First-principles data

Compound  Case  Method  Remark  Result
Cu2O(100) with 5.6 bridging OH/nm² (model of native copper oxide)  reaction [C6H6N]* + MoCl5 → Cl* + [C6H6N]MoCl4 at a full inhibitor layer of aniline (bound by aniline + OH* → C6H6N* + H2O; 4.2 per nm²), 10 Pa gas pressure, 1.43 nm² cell  transition-state theory on rev-vdW-DF2//r²SCAN+rVV10  not checked against measurements; a surface atom is drawn up, over an unknown barrier; from a constrained structure, not a true saddle; in the adsorbed product the ligand only bridges to the surface; its electronic state is in doubt; other bonds change too; with estimated vibrations  base-10 logarithm of the reverse rate coefficient in s⁻¹ at 400 °C 6.4
gas-phase reaction GaCl3(py) → GaCl3 + pyridine  py: pyridine  PBE0-D3(BJ)  -  d(Ga-N) to the leaving ligand in the reactant 2.035 Å; total Wiberg-Mayer bond index to the leaving ligand 0.46; relaxed force constant of the cleaved bond, before cleavage 137 N/m; Σq_Bader over the atoms of the leaving ligand, reactant state 0.16 e; bond snapping energy (electronic, unrelaxed fragments) 189 kJ/mol
F-doped 180° (010) domain wall (F on the O site) in the polar orthorhombic Pca2_1 phase of HfO2  DW: locally Pbca (tetragonal pattern inverted, polar layers in register), charge: +1, defect position in nonpolar parent cell: (0.25, 0.25, 0.25), site: 4-fold O, DW area per defect: 53 Å²  r²SCAN+rVV10  -  shortest bond length of F at its most favourable position at the domain wall 2.17 Å; F Bader charge at the energetically favoured wall site -0.82 e; shortest bond length of F in the energetically favored domain 2.17 Å; q_Bader(F) in the preferred domain -0.82 e
one Al atom on free-standing pristine monolayer 1H-MoS2, at 4% biaxial tension  at the saddle point for penetration through the sheet  r²SCAN+rVV10  -  atom–sheet distance, measured from the sheet's mid-plane 0.96 Å; Bader charge on the Al atom 2.29 e; Hirshfeld moment on Al 0.05 μ_B; net spin moment 1 μ_B; shortest Al-S distance 2.11 Å; shortest Al-Mo distance 2.46 Å
HfO2:(Y,Nb) in the polar Pca2₁ phase, on 3.12% and 3.12% of cation sites respectively  no applied stress, random alloy modelled by one Hf30YNbO64 SQS, single-domain, axis convention: 1 the longest axis, 3 parallel to P on the fluorite-referenced branch  DFT-r2SCAN  not checked against measurements  elastic constant C11 372 GPa; elastic constant C22 410 GPa; elastic constant C33 401 GPa; elastic constant C23 131 GPa; elastic constant C13 107 GPa; elastic constant C12 142 GPa
transition state of the gas-phase ligand exchange MoO2F2 + SiH3N(CH3)2 → MoO2(N(CH3)2)F + SiH3F  singlet-state reaction  ωB97X-D3(BJ)  -  magnitude of the imaginary vibrational frequency 157 cm-1; net charge of the first reactant fragment from Hirshfeld population analysis -0.10 e
pair of neutral Zn and Kr atoms in vacuum  lowest-energy electronic state found  scalar-relativistic r²SCAN  -  E_HOMO at R = 3.25 Å -5.98 eV; E_HOMO at R = 3.5 Å -6.09 eV
isolated slab with 8 metal-atom layers built from bulk ferroelectric Pca21 Hf0.5Zr0.5O2 in the (101) orientation  c-axis polarization, plane-by-plane Hf/Zr alternation, 1 extra F⁻ on the + surface and as many F in place of O on the − surface per 37 Å² cell  r²SCAN+rVV10  not checked against measurements  σ_surf along the 5.04 Å cell vector (tension-positive convention) 0.37 N/m; surface stress f⊥ (perpendicular to the 5.04 Å cell edge, positive for tension) 5.20 N/m; shear surface stress along the 5.04 Å cell edge (absolute value) 0.39 N/m